| Formula | Symmetry | Theory | Mixing enthalpy with respect to Fd-3m TiCr2 and Fd-3m VCr2 [meV atom⁻¹] |
|---|---|---|---|
| Cr8TiV3 | P-4m2 | MACE-MPA-0 (machine-learned potential) | -9.468 |